DFT results

MACE-MPA-0 (machine-learned potential) predicts that the Fe-Pt-Pd compound Fe4Pt3Pd (No. 47) has a wavenumber of the lowest-lying optical phonon at the Brillouin zone centre (negative if imaginary) of 78.82 cm^-1.

MACE-MPA-0 (machine-learned potential) predicts that NpCuSbO (No. 129) has a wavenumber of the lowest-lying optical phonon at the Brillouin zone centre (negative if imaginary) of 58.12 cm^-1.